Computed values

crystal & space group & system & functional & superconducting critical temperature Tc with 0.1 added electrons per atom in r2SCAN [K] & r2SCAN superconducting transition temperature from anisotropic theory with 0.1 added electrons per atom [K] & EPC constant λ at an n-type doping level of 0.1 electrons/atom (r2SCAN) & ω_log (r2SCAN, electron doping of 0.1 e/atom) [meV] \\
\hline
rock-salt BaO & Fm-3m, cubic & carriers: electrons, per-atom: 0.1 & r2SCAN meta-GGA & 0.0 & 0.0 & 0.30 & 20.2 \\